Simulation summary

a Pt$_2$Ge(10-11) [P-62m]/CoSi$_2$(111) [Fm-3m] junction was studied in r2SCAN+rVV10, where its ideal work of separation equals 3.10 J/m^2, its closest atomic contact across the interface equals 2.33 Å and its work function of Pt$_2$Ge minus that of CoSi$_2$ equals -0.145 eV.
Within DFT (r2SCAN), Ag in Al at 750 K is found to have a grain boundary segregation free energy of -0.218 eV, a segregation energy at the most favourable site of -0.273 eV and a volume change per dissolved impurity atom of 1.89 Å³.
Fm-3m HoAs(100) on P42/mnm MgF2(100) was studied in r2SCAN+rVV10, where its closest atomic contact across the interface equals 2.21 Å and its interface dipole (ID) equals -0.664 eV.
Within DFT (r2SCAN), a Pt/amorphous HfSiO$_4$ gate stack (remark: a learned potential made the glass) is found to have a metal work function after separation from the dielectric of 5.33 eV and a work of adhesion W$_{ad}$ for rigid separation of 0.649 J/m^2.
P-3m1 Ag2F(10-10) on P31c Si3N4(10-10) was studied in r2SCAN+rVV10 (remark: this method failed a lab check: work of separation), where its ideal work of separation equals 2.05 J/m^2.
Within r2SCAN+rVV10 with HSE06 band edges, Pm-3m Sr3BiN(110) on P-4m2 InGaAs2(100) [zincblende (110)] is found to have a VBO (Sr$_3$BiN relative to InGaAs$_2$) of 1.04 eV and a CBO (Sr$_3$BiN relative to InGaAs$_2$) of 1.21 eV.
Within r2SCAN+rVV10 with HSE06 band edges, InSe(0001) [R3m]/PbTiO$_3$(100) [P4mm] is found to have a VBO (InSe relative to PbTiO$_3$) of 0.458 eV and a CBO (InSe relative to PbTiO$_3$) of -1.28 eV.
CdCl$_2$/Sb$_2$Te$_3$ bilayer was studied in r2SCAN+rVV10 with HSE06 band edges (remark: this method failed a lab check: barrier for holes), where its VBO (Sb$_2$Te$_3$ relative to CdCl$_2$) equals 3.75 eV.
an Al$_3$Lu/amorphous ZrO$_2$ gate stack was studied in DFT (r2SCAN) (remark: a learned potential made the glass; this method failed a lab check: effective work function on HfO₂), where its EWF equals 3.66 eV.
a Ta$_2$O$_5$(100) [C2/c]/RbErS$_2$(10-14) [R-3m] junction was studied in r2SCAN+rVV10, where its ideal work of separation equals 0.691 J/m^2, its closest atomic contact across the interface equals 2.34 Å and its interface dipole (ID) equals 1.03 eV.
a GeO$_2$(100) [P4$_2$/mnm]/CaCd$_2$P$_2$(0001) [P-3m1] junction was studied in r2SCAN+rVV10, where its ideal work of separation equals 0.540 J/m^2, its closest atomic contact across the interface equals 2.41 Å and its interface dipole (ID) equals 1.48 eV.
Within r2SCAN+rVV10 with HSE06 band edges, MgH$_2$(100) [P4$_2$/mnm]/Ge(100) [Fd-3m] is found to have a VBO (MgH$_2$ relative to Ge) of -3.39 eV and a CBO (MgH$_2$ relative to Ge) of 0.821 eV.
Nb(110) [Im-3m]/ZnGa$_2$O$_4$(110) [Fd-3m] was studied in r2SCAN+rVV10 with HSE06 band edges (remark: this method failed a lab check: a barrier's change between two metals on one substrate), where its n-type SBH equals 0.390 eV and its p-type SBH equals 4.03 eV.
Fd-3m Si(100) on P4/nmm BiOBr(001) was studied in r2SCAN+rVV10 with HSE06 band edges, where its VBO (Si relative to BiOBr) equals 2.76 eV and its CBO (Si relative to BiOBr) equals 1.08 eV.
As measured, Sr3ZnNb2O9 (P-3m1) has a density of 5.667 g/cm³ (1:2 ordered hexagonal perovskite, theoretical density from lattice parameters). Within DFT (r2SCAN), trigonal strontium zinc niobate (Sr$_3$ZnNb$_2$O$_9$) (space group P-3m1) is found to have a density of 5.63 g/cm^3, a signed distance to the hull of all other phases (positive above) of -6 meV/atom and an atomization energy per atom of 6.02 eV per atom.
Fm-3m Au(100) on I-42d AgAlSe2(101), fit 4 was studied in r2SCAN+rVV10 (remark: this method failed a lab check: work of separation), where its ideal work of separation equals 1.19 J/m^2.